Relaxed structures from a DFT study of these cases:
- HfCl4 adsorbed on a full inhibitor layer of diethyl disulfide (bound by Et2S2 → 2 C2H5S*; 2.7 per nm²) on bare Cu(111)
- the reaction [C2H5S]* + HfCl4 → Cl* + [C2H5S]HfCl3 at a full inhibitor layer of diethyl disulfide (bound by Et2S2 → 2 C2H5S*; 2.7 per nm²) on bare Cu(111)
- the reaction HfCl4 → HfCl3* + Cl* at a full inhibitor layer of diethyl disulfide (bound by Et2S2 → 2 C2H5S*; 2.7 per nm²) on bare Cu(111)
- HfCl4 adsorbed on a full inhibitor layer of diethyl disulfide (bound by Et2S2 → 2 C2H5S*; 2.7 per nm²), less one molecule per cell, on bare Cu(111)
- the reaction HfCl4 → HfCl3* + Cl* at a full inhibitor layer of diethyl disulfide (bound by Et2S2 → 2 C2H5S*; 2.7 per nm²), less one molecule per cell, on bare Cu(111)

They can include metastable forms and reference structures, such as a clean host or a free molecule. Learned potentials proposed many of the starting structures, and made any amorphous part.

A slab (C16Cl4Cu108H40HfS8), relaxed in r2SCAN+rVV10 with the first 54 atoms held:
177
Lattice="13.0813 0 0 -6.5407 11.3288 0 0 0 27.5" pbc="T T F"
Cu 2.907 0 6
Cu 7.267 0 6
Cu 11.628 0 6
Cu 0.727 1.259 6
Cu 5.087 1.259 6
Cu 9.448 1.259 6
Cu -1.454 2.518 6
Cu 2.907 2.518 6
Cu 7.267 2.518 6
Cu 0.727 3.776 6
Cu 5.087 3.776 6
Cu 9.448 3.776 6
Cu -1.454 5.035 6
Cu 2.907 5.035 6
Cu 7.267 5.035 6
Cu -3.634 6.294 6
Cu 0.727 6.294 6
Cu 5.087 6.294 6
Cu -1.454 7.553 6
Cu 2.907 7.553 6
Cu 7.267 7.553 6
Cu -3.634 8.811 6
Cu 0.727 8.811 6
Cu 5.087 8.811 6
Cu -5.814 10.07 6
Cu -1.453 10.07 6
Cu 2.907 10.07 6
Cu 1.454 0 8.055
Cu 5.814 0 8.055
Cu 10.174 0 8.055
Cu -0.727 1.259 8.055
Cu 3.634 1.259 8.055
Cu 7.994 1.259 8.055
Cu 1.454 2.518 8.055
Cu 5.814 2.518 8.055
Cu 10.174 2.518 8.055
Cu -0.727 3.776 8.055
Cu 3.634 3.776 8.055
Cu 7.994 3.776 8.055
Cu -2.907 5.035 8.055
Cu 1.454 5.035 8.055
Cu 5.814 5.035 8.055
Cu -0.727 6.294 8.055
Cu 3.634 6.294 8.055
Cu 7.994 6.294 8.055
Cu -2.907 7.553 8.055
Cu 1.454 7.553 8.055
Cu 5.814 7.553 8.055
Cu -5.087 8.811 8.055
Cu -0.727 8.811 8.055
Cu 3.634 8.811 8.055
Cu -2.907 10.07 8.055
Cu 1.454 10.07 8.055
Cu 5.814 10.07 8.055
Cu 2.175 1.244 10.123
Cu 6.547 1.247 10.082
Cu 10.888 1.259 10.077
Cu 0.002 2.505 10.144
Cu 4.355 2.497 10.075
Cu 8.703 2.494 10.112
Cu 2.179 3.751 10.094
Cu 6.563 3.759 10.109
Cu 10.893 3.763 10.073
Cu -0.011 5.011 10.09
Cu 4.346 5.039 10.102
Cu 8.714 5.021 10.134
Cu -2.179 6.28 10.075
Cu 2.171 6.281 10.117
Cu 6.524 6.269 10.08
Cu -4.352 7.542 10.094
Cu -0.013 7.54 10.102
Cu -2.19 8.803 10.072
Cu 2.181 8.789 10.072
Cu 6.523 8.802 10.083
Cu 4.337 10.028 10.105
Cu -4.378 10.076 10.146
Cu -0.005 10.078 10.112
Cu -2.212 11.321 10.114
Cu 2.181 11.317 10.148
Cu 6.542 11.306 10.101
Cu 4.36 7.534 10.174
Cu 5.091 3.76 12.039
Cu 7.28 7.518 12.042
Cu 5.047 11.31 12.025
Cu 5.108 1.26 12.092
Cu -1.419 2.541 12.145
Cu 2.997 2.512 12.146
Cu 9.426 3.735 12.142
Cu -1.486 4.978 12.095
Cu 0.641 6.321 12.117
Cu 9.435 6.263 12.145
Cu -1.468 7.597 12.111
Cu -3.69 8.784 12.114
Cu 0.729 8.811 12.08
Cu -1.446 10.078 12.101
Cu 0.654 1.193 12.166
Cu 9.427 1.242 12.179
Cu 7.219 2.539 12.211
Cu 0.751 3.775 12.157
Cu 2.957 4.986 12.15
Cu 7.27 5.041 12.192
Cu 5.082 6.261 12.203
Cu 2.868 7.505 12.188
Cu 5.094 8.779 12.201
Cu 7.213 10.014 12.198
Cu 2.877 10.072 12.175
Cu 0.689 11.311 12.186
Cu 2.868 0.032 12.292
S 1.385 5.193 13.889
S -2.18 6.366 13.875
S 1.959 1.539 13.958
S 10.454 2.193 13.991
S 2.586 8.805 14.028
Cl -2.741 9.785 14.005
S 7.168 1.182 14.092
H 5.438 3.598 14.173
H 4.618 10.954 14.248
S 6.102 5.856 14.278
S 6.163 9.178 14.283
H 0.291 9.524 14.411
H 12.745 0.196 14.778
H 4.899 1.641 14.847
H 8.666 3.598 14.81
H 0.534 7.814 14.815
C 0.956 8.816 14.914
C 5.443 10.763 14.94
C 5.607 4.252 15.038
H -0.615 4.596 15.043
H 10.275 4.282 15.117
H -3.754 7.73 15.059
H -1.175 11.293 15.09
C 5.703 0.992 15.203
C 9.674 3.377 15.171
H 0.66 3.382 15.261
C 0.437 4.448 15.291
H 9.05 5.993 15.349
C -3.279 6.78 15.308
H 3.564 4.812 15.387
H -4.858 10.957 15.401
C 2.124 0.611 15.558
H 6.49 3.885 15.558
H 3.191 0.469 15.72
C 4.378 4.308 15.91
H 4.053 3.287 16.133
Hf 6.39 7.477 16.249
C 4.903 10.773 16.348
C 1.162 9.211 16.362
H 1.644 10.189 16.43
H 11.055 0.447 16.534
H 0.415 1.521 16.543
H -1.7 7.64 16.493
H 4.081 10.069 16.459
C 6.071 1.27 16.649
H 9.113 1.853 16.598
C 9.66 2.798 16.569
C 0.804 5.09 16.612
H 0.586 6.159 16.61
C -2.465 6.866 16.579
C 1.481 1.353 16.709
H 6.436 2.286 16.806
H 1.861 4.962 16.849
H -1.971 5.916 16.795
H 1.955 2.321 16.881
H 10.677 2.624 16.93
H 4.567 4.815 16.855
H 1.786 8.486 16.885
H 0.196 9.269 16.872
H 6.842 0.581 16.992
H 5.664 10.563 17.099
H 5.191 1.129 17.286
H 9.173 3.499 17.25
Cl 7.852 9.005 17.309
H 0.22 4.629 17.415
Cl 7.317 5.64 17.434
H -3.114 7.112 17.422
Cl 4.369 7.556 17.362
H 1.587 0.753 17.617

A slab (C16Cu108H40S8), relaxed in r2SCAN+rVV10 with the first 54 atoms held:
172
Lattice="13.0813 0 0 -6.5407 11.3288 0 0 0 25" pbc="T T F"
Cu 2.907 0 6
Cu 7.267 0 6
Cu 11.628 0 6
Cu 0.727 1.259 6
Cu 5.087 1.259 6
Cu 9.448 1.259 6
Cu -1.454 2.518 6
Cu 2.907 2.518 6
Cu 7.267 2.518 6
Cu 0.727 3.776 6
Cu 5.087 3.776 6
Cu 9.448 3.776 6
Cu -1.454 5.035 6
Cu 2.907 5.035 6
Cu 7.267 5.035 6
Cu -3.634 6.294 6
Cu 0.727 6.294 6
Cu 5.087 6.294 6
Cu -1.454 7.553 6
Cu 2.907 7.553 6
Cu 7.267 7.553 6
Cu -3.634 8.811 6
Cu 0.727 8.811 6
Cu 5.087 8.811 6
Cu -5.814 10.07 6
Cu -1.453 10.07 6
Cu 2.907 10.07 6
Cu 1.454 0 8.056
Cu 5.814 0 8.056
Cu 10.174 0 8.056
Cu -0.727 1.259 8.056
Cu 3.634 1.259 8.056
Cu 7.994 1.259 8.056
Cu 1.454 2.518 8.056
Cu 5.814 2.518 8.056
Cu 10.174 2.518 8.056
Cu -0.727 3.776 8.056
Cu 3.634 3.776 8.056
Cu 7.994 3.776 8.056
Cu -2.907 5.035 8.056
Cu 1.454 5.035 8.056
Cu 5.814 5.035 8.056
Cu -0.727 6.294 8.056
Cu 3.634 6.294 8.056
Cu 7.994 6.294 8.056
Cu -2.907 7.553 8.056
Cu 1.454 7.553 8.056
Cu 5.814 7.553 8.056
Cu -5.087 8.811 8.056
Cu -0.727 8.811 8.056
Cu 3.634 8.811 8.056
Cu -2.907 10.07 8.056
Cu 1.454 10.07 8.056
Cu 5.814 10.07 8.056
Cu 6.548 1.243 10.085
Cu 2.171 1.254 10.096
Cu 10.886 1.255 10.105
Cu 0.002 2.512 10.139
Cu 4.369 2.509 10.103
Cu 8.699 2.502 10.113
Cu 2.185 3.752 10.088
Cu 6.559 3.76 10.101
Cu 10.888 3.761 10.068
Cu -0.001 5.02 10.078
Cu 4.346 5.039 10.101
Cu -2.191 6.291 10.094
Cu 2.166 6.281 10.12
Cu 6.527 6.273 10.095
Cu -0.024 7.529 10.141
Cu 8.715 7.53 10.091
Cu -2.188 8.789 10.075
Cu 2.174 8.788 10.081
Cu 6.525 8.808 10.092
Cu 4.332 10.041 10.099
Cu -4.382 10.075 10.128
Cu 0.007 10.068 10.101
Cu -2.2 11.327 10.099
Cu 2.173 11.312 10.146
Cu 6.539 11.316 10.092
Cu 8.716 5.025 10.172
Cu 4.358 7.54 10.166
Cu -1.466 5.017 12.04
Cu 5.1 1.236 12.113
Cu 2.988 2.511 12.136
Cu -1.389 2.551 12.149
Cu 0.764 3.78 12.144
Cu 5.094 3.776 12.095
Cu 2.934 4.988 12.136
Cu 7.282 7.535 12.059
Cu -3.645 8.825 12.089
Cu 0.7 8.803 12.109
Cu -1.488 10.054 12.079
Cu 5.063 11.318 12.065
Cu 0.683 1.235 12.154
Cu 9.404 1.208 12.166
Cu 7.207 2.507 12.182
Cu 9.453 3.734 12.156
Cu 7.288 4.989 12.212
Cu 0.644 6.305 12.172
Cu 5.057 6.286 12.202
Cu 9.431 6.28 12.204
Cu 2.853 7.497 12.176
Cu -1.478 7.599 12.218
Cu 5.076 8.807 12.177
Cu -5.807 10.068 12.2
Cu 2.855 10.063 12.178
Cu -3.618 11.321 12.204
Cu 0.665 11.274 12.191
S 2.063 1.292 13.938
S 10.261 2.41 13.906
S 1.343 5.111 13.955
S 2.658 8.769 14.028
S 7.012 1.174 14.078
S 6.167 5.621 14.051
S -2.468 6.748 14.069
S 6.207 9.365 14.06
H 4.55 3.831 14.43
H -3.771 8.751 14.486
H 4.418 10.895 14.628
H -1.415 11.161 14.719
H -0.806 4.376 14.764
H 0.523 7.886 14.763
H 0.54 9.666 14.769
H 12.545 0.289 14.929
H 4.74 1.549 14.868
H 8.451 3.515 15.037
C 1.105 8.77 15.035
C 5.408 10.71 15.048
C 5.503 0.795 15.074
C 5.254 4.379 15.069
C -3.427 7.928 15.121
H 0.498 3.276 15.248
C 0.198 4.324 15.185
H -5.016 10.68 15.249
C 9.501 3.372 15.296
H 9.994 4.347 15.307
C 2.197 0.193 15.423
H 6.001 3.672 15.436
H -3.325 11.14 15.442
H 8.77 7.385 15.464
H 3.783 5.783 15.781
H -1.719 9 15.894
C 4.517 5.085 16.19
C -2.577 8.435 16.268
H -0.03 6.082 16.414
C 5.858 0.748 16.548
H 9.179 1.635 16.534
C 0.282 5.041 16.516
C 1.481 8.762 16.505
C 5.302 10.269 16.494
C 9.678 2.605 16.59
H 4.702 9.36 16.571
H 6.643 0.014 16.739
C 1.861 0.963 16.683
H 0.828 1.317 16.668
H 2.079 7.881 16.747
H 2.515 1.83 16.802
H 10.736 2.436 16.806
H 3.99 4.352 16.809
H 5.209 5.641 16.825
H 2.062 9.65 16.765
H 6.213 1.72 16.899
H 1.299 5.023 16.915
H -2.199 7.611 16.877
H -3.167 9.091 16.915
H 6.285 10.065 16.924
H 4.979 0.472 17.139
H 0.58 8.745 17.125
H 4.822 11.052 17.089
H -0.381 4.557 17.24
H 9.245 3.169 17.421
H 1.984 0.32 17.56

A slab (C16Cu108H40S8), relaxed in r2SCAN+rVV10 with the first 54 atoms held:
172
Lattice="13.0813 0 0 -6.5407 11.3288 0 0 0 25" pbc="T T F"
Cu 2.907 0 6
Cu 7.267 0 6
Cu 11.628 0 6
Cu 0.727 1.259 6
Cu 5.087 1.259 6
Cu 9.448 1.259 6
Cu -1.454 2.518 6
Cu 2.907 2.518 6
Cu 7.267 2.518 6
Cu 0.727 3.776 6
Cu 5.087 3.776 6
Cu 9.448 3.776 6
Cu -1.454 5.035 6
Cu 2.907 5.035 6
Cu 7.267 5.035 6
Cu -3.634 6.294 6
Cu 0.727 6.294 6
Cu 5.087 6.294 6
Cu -1.454 7.553 6
Cu 2.907 7.553 6
Cu 7.267 7.553 6
Cu -3.634 8.811 6
Cu 0.727 8.811 6
Cu 5.087 8.811 6
Cu -5.814 10.07 6
Cu -1.453 10.07 6
Cu 2.907 10.07 6
Cu 1.454 0 8.056
Cu 5.814 0 8.056
Cu 10.174 0 8.056
Cu -0.727 1.259 8.056
Cu 3.634 1.259 8.056
Cu 7.994 1.259 8.056
Cu 1.454 2.518 8.056
Cu 5.814 2.518 8.056
Cu 10.174 2.518 8.056
Cu -0.727 3.776 8.056
Cu 3.634 3.776 8.056
Cu 7.994 3.776 8.056
Cu -2.907 5.035 8.056
Cu 1.454 5.035 8.056
Cu 5.814 5.035 8.056
Cu -0.727 6.294 8.056
Cu 3.634 6.294 8.056
Cu 7.994 6.294 8.056
Cu -2.907 7.553 8.056
Cu 1.454 7.553 8.056
Cu 5.814 7.553 8.056
Cu -5.087 8.811 8.056
Cu -0.727 8.811 8.056
Cu 3.634 8.811 8.056
Cu -2.907 10.07 8.056
Cu 1.454 10.07 8.056
Cu 5.814 10.07 8.056
Cu 4.359 0.005 10.105
Cu 2.164 1.235 10.084
Cu 6.527 1.261 10.082
Cu 10.906 1.258 10.084
Cu -0.019 2.502 10.113
Cu 4.341 2.5 10.109
Cu 8.703 2.512 10.118
Cu 2.167 3.756 10.129
Cu 6.542 3.765 10.132
Cu 10.893 3.768 10.144
Cu -0.002 5.021 10.089
Cu 4.359 5.018 10.089
Cu 8.724 5.033 10.085
Cu -2.192 6.27 10.121
Cu 2.175 6.274 10.128
Cu 6.533 6.291 10.147
Cu 0.003 7.544 10.088
Cu 4.344 7.528 10.108
Cu 8.706 7.54 10.106
Cu -2.195 8.798 10.064
Cu 2.19 8.788 10.088
Cu 6.543 8.801 10.083
Cu -4.377 10.073 10.116
Cu 0.007 10.056 10.082
Cu 4.342 10.074 10.12
Cu 2.178 11.317 10.096
Cu 6.524 11.308 10.146
Cu 9.446 1.231 12.098
Cu 0.696 1.255 12.138
Cu 2.888 2.455 12.148
Cu 5.084 3.737 12.111
Cu 0.701 6.347 12.12
Cu -1.452 7.584 12.101
Cu -3.579 8.817 12.102
Cu 0.726 8.825 12.138
Cu 5.077 8.81 12.066
Cu -1.422 10.029 12.091
Cu 0.711 11.32 12.089
Cu 5.091 1.208 12.174
Cu 7.3 2.466 12.218
Cu 11.573 2.521 12.192
Cu 0.705 3.73 12.152
Cu 9.42 3.725 12.151
Cu 2.872 4.994 12.158
Cu 7.299 5.018 12.151
Cu -1.453 5.059 12.179
Cu 5.1 6.324 12.17
Cu -3.625 6.359 12.171
Cu 2.888 7.526 12.198
Cu 7.249 7.547 12.185
Cu 2.854 10.095 12.171
Cu 7.257 10.069 12.19
Cu -3.554 11.269 12.163
Cu 5.041 11.283 12.19
S 2.087 1.087 13.924
S 0.07 4.952 13.932
S 8.997 5.04 13.947
S 4.276 5.169 13.909
S 2.467 8.814 14.032
S 11.458 1.221 14.054
S 6.056 1.973 14.056
S 7.426 8.786 14.051
H 0.15 9.13 14.731
H 9.372 0.263 14.782
H 5.309 9.705 14.771
H 7.291 0.076 14.935
H 9.314 2.041 14.855
H 5.313 7.935 14.855
H 1.965 3.216 15.009
H 6.959 4.338 15.03
H 0.707 7.471 14.965
C 9.92 1.158 15.082
H 3.606 2.54 15.102
H -1.822 4.028 15.11
H 7.167 6.104 15.064
C 0.977 8.519 15.1
C 5.89 8.834 15.082
H -1.004 11.179 15.051
C 6.352 0.56 15.209
C 2.543 2.316 15.227
C 7.665 5.147 15.227
H 3.296 6.818 15.341
C -0.861 4.417 15.446
H 2.469 5.261 15.483
C 3.448 5.744 15.461
H -0.279 3.596 15.871
H -1.569 6.394 15.936
C -1.019 5.575 16.406
C 10.308 1.093 16.548
C 1.318 8.838 16.543
C 6.372 1.086 16.632
C 2.228 1.746 16.595
C 8.275 5.045 16.61
H 5.245 5.943 16.642
C 6.256 8.917 16.55
H 10.932 0.219 16.745
H 1.169 1.493 16.681
H 8.828 4.11 16.729
H 4.506 4.341 16.729
C 4.292 5.41 16.672
H -0.049 5.955 16.736
H 1.648 9.872 16.656
H 2.807 0.84 16.787
H 7.157 1.835 16.759
H 10.866 1.983 16.85
H 8.96 5.872 16.801
H 6.813 9.833 16.759
H 5.419 1.556 16.882
H 6.873 8.069 16.855
H 2.118 8.191 16.909
H 9.413 1.022 17.174
H 0.439 8.686 17.177
H 5.348 8.919 17.161
H 6.549 0.274 17.342
H -1.576 5.253 17.291
H 2.473 2.48 17.37
H 7.486 5.068 17.368
H 3.767 5.706 17.586

A slab (C14ClCu108H35S7), relaxed in r2SCAN+rVV10 with the first 54 atoms held:
165
Lattice="13.0813 0 0 -6.5407 11.3288 0 0 0 27.5" pbc="T T F"
Cu 2.907 0 6
Cu 7.267 0 6
Cu 11.628 0 6
Cu 0.727 1.259 6
Cu 5.087 1.259 6
Cu 9.448 1.259 6
Cu -1.454 2.518 6
Cu 2.907 2.518 6
Cu 7.267 2.518 6
Cu 0.727 3.776 6
Cu 5.087 3.776 6
Cu 9.448 3.776 6
Cu -1.454 5.035 6
Cu 2.907 5.035 6
Cu 7.267 5.035 6
Cu -3.634 6.294 6
Cu 0.727 6.294 6
Cu 5.087 6.294 6
Cu -1.454 7.553 6
Cu 2.907 7.553 6
Cu 7.267 7.553 6
Cu -3.634 8.811 6
Cu 0.727 8.811 6
Cu 5.087 8.811 6
Cu -5.814 10.07 6
Cu -1.453 10.07 6
Cu 2.907 10.07 6
Cu 1.454 0 8.055
Cu 5.814 0 8.055
Cu 10.174 0 8.055
Cu -0.727 1.259 8.055
Cu 3.634 1.259 8.055
Cu 7.994 1.259 8.055
Cu 1.454 2.518 8.055
Cu 5.814 2.518 8.055
Cu 10.174 2.518 8.055
Cu -0.727 3.776 8.055
Cu 3.634 3.776 8.055
Cu 7.994 3.776 8.055
Cu -2.907 5.035 8.055
Cu 1.454 5.035 8.055
Cu 5.814 5.035 8.055
Cu -0.727 6.294 8.055
Cu 3.634 6.294 8.055
Cu 7.994 6.294 8.055
Cu -2.907 7.553 8.055
Cu 1.454 7.553 8.055
Cu 5.814 7.553 8.055
Cu -5.087 8.811 8.055
Cu -0.727 8.811 8.055
Cu 3.634 8.811 8.055
Cu -2.907 10.07 8.055
Cu 1.454 10.07 8.055
Cu 5.814 10.07 8.055
Cu 8.727 0.017 10.112
Cu 2.165 1.241 10.086
Cu 6.524 1.258 10.081
Cu 10.897 1.269 10.091
Cu 4.347 2.511 10.139
Cu 8.7 2.502 10.111
Cu 2.158 3.751 10.111
Cu 6.521 3.753 10.115
Cu 10.903 3.764 10.086
Cu 0.008 5.031 10.092
Cu 4.354 5.022 10.091
Cu 8.708 5.023 10.072
Cu -2.171 6.307 10.092
Cu 2.168 6.284 10.112
Cu 6.538 6.305 10.108
Cu 4.357 7.53 10.114
Cu 0.005 7.553 10.142
Cu 8.713 7.56 10.107
Cu -2.186 8.807 10.087
Cu 2.191 8.805 10.092
Cu 6.547 8.807 10.086
Cu -4.362 10.063 10.141
Cu 0.002 10.053 10.112
Cu 4.349 10.065 10.087
Cu -6.527 11.322 10.127
Cu -2.174 11.321 10.119
Cu -0.026 2.523 10.154
Cu 7.264 0.013 12.087
Cu 2.866 2.475 12.147
Cu 9.426 3.803 12.102
Cu -1.492 5.044 12.084
Cu 2.857 4.983 12.095
Cu 7.289 5.011 12.097
Cu 9.438 6.258 12.085
Cu -3.617 8.786 12.144
Cu 5.093 8.828 12.079
Cu -1.418 10.045 12.137
Cu 2.929 10.146 12.137
Cu -3.593 11.295 12.142
Cu 5.082 11.32 12.08
Cu 5.078 1.218 12.177
Cu 0.638 1.288 12.178
Cu 9.432 1.269 12.19
Cu 7.29 2.506 12.187
Cu 11.573 2.559 12.221
Cu 0.664 3.776 12.21
Cu 5.082 3.758 12.177
Cu 0.684 6.309 12.194
Cu 5.137 6.317 12.154
Cu -1.464 7.526 12.156
Cu 2.933 7.481 12.15
Cu 7.277 7.508 12.191
Cu 0.778 8.822 12.174
Cu 7.236 10.086 12.206
S 2.088 1.124 13.903
S 4.412 5.106 13.873
S 2.345 8.772 13.892
S 6.205 1.747 14.048
S 7.405 8.77 14.034
S 10.546 1.747 14.091
S 0.648 5.063 14.076
Cl -2.02 8.796 14.076
H -1.742 5.362 14.44
H 0.188 10.734 14.441
H 5.079 8.382 14.676
H 8.478 2.637 14.935
H 9.714 3.89 14.882
H 7.153 4.362 14.911
H 5.435 10.855 14.932
C 6.825 0.312 15.042
H 2.373 3.243 15.016
C -0.924 4.945 15.038
H 7.048 6.127 14.983
H 7.888 0.481 15.229
H 3.769 2.159 15.247
C 9.521 2.852 15.165
H -1.099 3.876 15.16
C 5.958 8.779 15.189
C 2.679 2.226 15.268
H 1.36 7.22 15.386
C 1.451 8.305 15.441
H 0.452 8.74 15.39
C 5.228 5.085 15.536
C 6.732 5.201 15.468
C 5.722 10.17 15.732
H 4.912 4.143 15.991
H 6.238 8.081 15.982
H 4.768 5.913 16.081
H -1.573 11.319 16.088
H -0.755 6.739 16.234
H 6.623 10.566 16.204
C 6.014 0.2 16.318
C -0.82 5.659 16.371
H 7.148 5.183 16.482
H 4.914 10.161 16.469
H 0.994 1.821 16.558
C 2.084 1.767 16.584
C 9.835 2.587 16.624
H 3.215 8.301 16.691
C 2.225 8.76 16.659
H 2.354 9.844 16.67
H 2.369 0.739 16.813
H 6.065 1.123 16.9
H 9.647 1.542 16.878
H 10.88 2.802 16.858
H 0.055 5.322 16.932
H -0.146 10.711 16.937
H -1.712 5.45 16.97
H 9.205 3.213 17.263
H 2.441 2.411 17.393
H 1.684 8.47 17.565

A slab (C12Cl4Cu108H30HfS6), relaxed in r2SCAN+rVV10 with the first 54 atoms held:
161
Lattice="13.0813 0 0 -6.5407 11.3288 0 0 0 25" pbc="T T F"
Cu 2.907 0 6
Cu 7.267 0 6
Cu 11.628 0 6
Cu 0.727 1.259 6
Cu 5.087 1.259 6
Cu 9.448 1.259 6
Cu -1.454 2.518 6
Cu 2.907 2.518 6
Cu 7.267 2.518 6
Cu 0.727 3.776 6
Cu 5.087 3.776 6
Cu 9.448 3.776 6
Cu -1.454 5.035 6
Cu 2.907 5.035 6
Cu 7.267 5.035 6
Cu -3.634 6.294 6
Cu 0.727 6.294 6
Cu 5.087 6.294 6
Cu -1.454 7.553 6
Cu 2.907 7.553 6
Cu 7.267 7.553 6
Cu -3.634 8.811 6
Cu 0.727 8.811 6
Cu 5.087 8.811 6
Cu -5.814 10.07 6
Cu -1.453 10.07 6
Cu 2.907 10.07 6
Cu 1.454 0 8.056
Cu 5.814 0 8.056
Cu 10.174 0 8.056
Cu -0.727 1.259 8.056
Cu 3.634 1.259 8.056
Cu 7.994 1.259 8.056
Cu 1.454 2.518 8.056
Cu 5.814 2.518 8.056
Cu 10.174 2.518 8.056
Cu -0.727 3.776 8.056
Cu 3.634 3.776 8.056
Cu 7.994 3.776 8.056
Cu -2.907 5.035 8.056
Cu 1.454 5.035 8.056
Cu 5.814 5.035 8.056
Cu -0.727 6.294 8.056
Cu 3.634 6.294 8.056
Cu 7.994 6.294 8.056
Cu -2.907 7.553 8.056
Cu 1.454 7.553 8.056
Cu 5.814 7.553 8.056
Cu -5.087 8.811 8.056
Cu -0.727 8.811 8.056
Cu 3.634 8.811 8.056
Cu -2.907 10.07 8.056
Cu 1.454 10.07 8.056
Cu 5.814 10.07 8.056
Cu 2.175 1.25 10.085
Cu 6.518 1.256 10.082
Cu 10.892 1.254 10.102
Cu 4.344 2.499 10.135
Cu 8.723 2.489 10.099
Cu 10.909 3.743 10.104
Cu 2.166 3.764 10.092
Cu 6.533 3.775 10.097
Cu 0.006 5.017 10.107
Cu 4.353 5.018 10.095
Cu 8.712 5.04 10.139
Cu -2.189 6.287 10.101
Cu 2.183 6.312 10.117
Cu 6.524 6.26 10.09
Cu -0.038 7.542 10.1
Cu 4.346 7.526 10.126
Cu 8.72 7.517 10.086
Cu -2.171 8.81 10.121
Cu 2.178 8.803 10.09
Cu 6.525 8.789 10.08
Cu -4.376 10.044 10.105
Cu -0.015 10.067 10.086
Cu 4.33 10.056 10.1
Cu -2.188 11.315 10.093
Cu 2.188 11.317 10.144
Cu 6.538 11.317 10.101
Cu -0.006 2.503 10.158
Cu 7.25 0.003 12.09
Cu 0.723 1.133 12.148
Cu 2.907 2.522 12.146
Cu 7.274 2.503 12.083
Cu 5.056 3.738 12.129
Cu 9.454 3.763 12.089
Cu -1.452 4.995 12.09
Cu 2.889 5.065 12.097
Cu 0.731 6.319 12.106
Cu 7.259 7.518 12.066
Cu -3.652 8.772 12.099
Cu 0.707 8.81 12.059
Cu 5.091 8.8 12.09
Cu 7.262 10 12.147
Cu -3.652 11.275 12.085
Cu 5.073 11.288 12.068
Cu 5.086 1.272 12.171
Cu 9.409 1.252 12.241
Cu 11.619 2.47 12.228
Cu 0.705 3.87 12.206
Cu 7.318 5.01 12.193
Cu 5.06 6.318 12.166
Cu 9.436 6.27 12.223
Cu -1.416 7.553 12.216
Cu 2.903 7.57 12.239
Cu -1.438 10.042 12.201
Cu 2.855 10.072 12.212
S 1.41 2.439 13.827
S 5.861 5.148 13.894
S 4.812 0.029 14.017
S -2.569 6.979 14.069
S 10.647 1.383 14.172
S 3.028 8.98 14.228
H 0.633 8.736 14.44
H -3.537 9.195 14.444
Cl 6.374 9.867 14.474
H 9.42 3.385 14.642
H 0.622 11.323 14.639
H 6.585 2.41 14.652
H -1.27 4.146 14.679
H 1.561 6.408 14.663
C 6.253 0.337 15.142
H 6.384 7.148 15.127
C -3.423 8.294 15.054
C 1.466 8.518 15.12
C 10.174 2.844 15.224
H 3.031 1.555 15.332
H 3.478 4.042 15.25
H -4.418 7.911 15.282
C 6.242 6.111 15.433
C 6.352 1.795 15.526
C 2.235 2.289 15.474
H 8.332 5.57 15.513
C 1.48 7.066 15.535
C -1.731 3.723 15.577
H 5.415 2.164 15.949
Hf 4.471 10.564 15.929
C 2.747 3.629 15.95
H 5.334 6.058 16.035
H 1.399 9.188 15.976
H -0.457 11.029 16.012
H 1.472 1.871 16.13
H 9.696 2.419 16.108
H -0.973 3.166 16.129
H 1.93 4.343 16.062
C 7.443 5.535 16.148
H 0.545 6.825 16.051
H -1.628 8.947 16.053
H -2.078 4.556 16.194
H 2.317 6.859 16.204
H 7.145 1.928 16.264
C -2.628 8.59 16.307
H 7.272 4.498 16.439
H 3.231 3.51 16.924
H -2.526 7.699 16.93
H -3.132 9.364 16.891
Cl 2.464 11.307 16.951
H 7.64 6.115 17.054
Cl 12.425 0.639 17.195
Cl 4.697 8.669 17.313
